DFT results

Calculations on HfCl4 adsorbed on a full inhibitor layer of methanesulfonic acid (bound by MeSO3H + OH* → CH3SO3* + H2O; 3.4 per nm²), less one molecule per cell, on amorphous SiO₂ surface with an OH density of 4.1 nm⁻² (1.45 nm² cell, gas at 10 Pa) with transition-state theory on rev-vdW-DF2//r²SCAN+rVV10 (remark: not checked against measurements; one patch of a glass that a learned potential made; the slab has a lower form; with estimated vibrations) yield a log10 of the fractional coverage of physisorbed or chemisorbed intact molecules in equilibrium with the gas at 250 °C, not counting reactions of -5.2.